When Ru2Al3 (110) in I4/mmm, No. 139 (d_slab = 8.7 Å) is calculated with GGA-PBEsol, the N(E) within ~0.2 eV of EF is 0.562 states/eV per atom.
We ran r²SCAN on Co3Ag (11-20) in P-6m2, No. 187 (d_slab = 5.2 Å) and found that its vacuum work function is 4.37 eV.